Simulation summary

As measured, CdS (P63mc) has a hole mass of 0.8 m_e (density-of-states). DFT (PBE) gives wurtzite cadmium sulfide a direction-averaged hole mass m_h (harmonic mean) of 0.331 m_e.